SiMe3Cl adsorbed on fluorinated hexagonal La2O3(0001), with 15.0 F per nm², coverage 0.83 × 10¹⁴ cm⁻², molecular state / r2SCAN+rVV10 (remark: one of several forms of this termination; the surface is metastable, as it has a lower form) / shortest bond length between an Cl atom of the adsorbate and an La atom of the surface 3.10 Å / largest Si-Cl bond length change, adsorbed minus free molecule 0.050 Å